Simulation summary

| Compound | Space group | System | Theory | Remark | Result |
|---|---|---|---|---|---|
| ZrAu2In | Pmmm, #47 | - | vdW-DF3-opt1 | doubtful | mean Fermi speed 5.601 10⁵ m/s |
| ZrPb | Cmcm, #63 | - | rev-vdW-DF2 | doubtful | mean Fermi speed 3.119 10⁵ m/s |
| L12 Ni3Ge | Pm-3m | -4.5% biaxial strain in the (111) plane, other dimensions held | HSE06 | - | mean Fermi speed 2.108 10⁵ m/s; strain energy per atom 81.94 meV/atom; average in-plane stress (tensile positive) -30.13 GPa |
| alpha-Ta2C | P-3m1, #164 | [11-20]–[1-100] shear strain: +3.6% | LDA (VWN) | doubtful | mean Fermi speed 3.874 10⁵ m/s |
| Cu2SbTe | P-6m2, #187 | - | WC | doubtful | mean Fermi speed 8.159 10⁵ m/s |
| IrCu3 | P-6m2, #187 | - | mBEEF | doubtful | mean Fermi speed 5.263 10⁵ m/s |
| AgCu | P4/nmm, #129 | same cell size and shape as RhCu | LDA | doubtful | mean Fermi speed 10.23 10⁵ m/s |
| PtSi2 | Fm-3m, #225 | - | rMS-RPBEl | doubtful | mean Fermi speed 7.208 10⁵ m/s |